Simulation summary

Compound	Space group	System	Theory	Remark	Result	expt.
Mg	I4/mmm	-	PBEsol+D3	-	computed energy band gap 0.00 eV	Mg (hex, P63/mmc): band gap 0 eV (a metal, no gap)
GaAlBAs$_{3}$	Cm	-	evGW@r²SCAN	-	computed energy band gap 1.52 eV	-
antiperovskite Co$_{4}$N	-	P = 16 GPa	PBEsol	-	refractive index at a wavelength of 589 nm 2.417; refractive index at a wavelength of 193 nm 1.447	-
Ti4Si3Ge	P2/m	+4.5% uniaxial strain along [100], other dimensions held	PBEsol	-	D(E) averaged from about 0.2 eV below to about 0.2 eV above E$_{F}$ 0.616 states/eV per atom; strain energy per atom 15.25 meV/atom; stress along the uniaxial loading direction (positive for tension) 6.903 GPa	-
NpRh2Ge2	I4/mmm	-	r2SCAN	-	heat of formation -0.80 eV atom⁻¹	-
ZnIn$_{2}$SnO$_{6}$	R3	-	PBEsol	-	electron band mass 0.17 m₀	-
Co5AlCu	I4mm	-0.8% biaxial strain in the (001) plane	EAM (force field)	doubtful: it relaxed to a cell whose proportions differ from the given one's by over 8%	strain energy per atom 0.556 meV/atom; mean in-plane normal stress in the tension-positive convention -0.945 GPa	-
Ta$_{2}$O$_{5}$	C2/m	-	PBEsol	doubtful: a label or description may not fit the structure that was computed	computed energy band gap 3.14 eV	Ta2O5 (phase not stated): band gap 3.9 eV